First-principles data

Within PET-MAD-S 1.6 (machine-learned potential), CsLiZnF6 (space group P312) (on the lattice of CsLiHgF6) (remark: without LO-TO splitting) is found to have a highest zone-center phonon of 458 cm⁻¹.
Within DFT-PBEsol, ScInAl2N4 (space group C2/m) ((100) plane strained biaxially by +0.8%) (remark: without LO-TO splitting) is found to have a highest zone-center phonon of 641 cm⁻¹.